Within r²SCAN, Mo2CrMn3 [R-3m] (-0.5% biaxial strain in the (0001) plane) is found to have a minimum optical phonon frequency ω_min at the Γ point (imaginary modes negative) of 134.2 cm⁻¹.

Within HSE06, Ca1 I4 Tl2 [C2/m, #12] is found to have a calculated minimum direct band gap of 3.531 eV.